DFT results

DFT-HSE06 predicts that V_O near the orthorhombic Hf<sub>0.5</sub>Zr<sub>0.5</sub>O<sub>2</sub>(100)/amorphous SiO<sub>2</sub> interface (0.3 Å into the orthorhombic Hf0.5Zr0.5O2 from interface 2, at a site bonded to 1 Hf + 1 Si + 1 Zr) (remark: one site in one model; a metastable level; the defect moves or rebonds away from this site; this method missed its lab check) has a position of the +2/+1 level above the valence-band top of orthorhombic Hf<sub>0.5</sub>Zr<sub>0.5</sub>O<sub>2</sub> of 4.43 eV, a transition level below conduction band of orthorhombic Hf0.5Zr0.5O2 (+2/+1) of 1.13 eV, a (+2/+1) charge transition level above the a-SiO<sub>2</sub> VBM of 4.89 eV, a (+2/+1) charge transition level below the CBM of amorphous SiO<sub>2</sub> of 2.59 eV, a position of the +1/0 level above the valence-band top of orthorhombic Hf<sub>0.5</sub>Zr<sub>0.5</sub>O<sub>2</sub> of 3.24 eV and a transition level below conduction band of orthorhombic Hf0.5Zr0.5O2 (+1/0) of 2.32 eV.